MACE-MPA-0 (machine-learned potential) gives YLuO3 (space group P3m1) a bulk modulus of 155 GPa. PET-OMat-S (machine-learned potential) predicts that NbWTi2O8 (space group Cm) (remark: doubtful: it relaxed to a cell whose proportions differ from the given one's by over 8%) has a bulk modulus of 167 GPa. SevenNet-l3i5 (machine-learned potential) predicts that ordered Sn0.25Ge0.75Se (space group Cm) has a bulk modulus of 35 GPa. PBEsol predicts that YScN2 (space group P4/mmm) has a bulk modulus of 186 GPa. PET-MAD-S 1.6 (machine-learned potential) predicts that Hf4C3Si (space group P63/mmc) has a bulk modulus of 184 GPa. PBEsol predicts that gamma-titanium monoaluminide (space group P4/mmm) has a bulk modulus of 118 GPa. Experimentally, TiAl (γ, P4/mmm) has a bulk modulus of 111 GPa. PET-MAD-S 1.6 (machine-learned potential) predicts that InAlGaSb3 (space group Cm) has a bulk modulus of 47 GPa. rSCAN predicts that rock salt barium monoselenide (space group Fm-3m) has a bulk modulus of 39 GPa. In the lab, it shows a bulk modulus of 41.5 GPa. MACE-MPA-0 (machine-learned potential) predicts that Cd3In2O6 (space group R3m) has a bulk modulus of 113 GPa. PBE predicts that ordered GaP0.8As0.2 (space group Imm2) has a bulk modulus of 73 GPa. SevenNet-0 (machine-learned potential) predicts that HfSiC2 (space group P6_3mc) has a bulk modulus of 193 GPa. GFN1-xTB (tight binding) predicts that NbSi4C5 (space group I-4m2) has a bulk modulus of 176 GPa.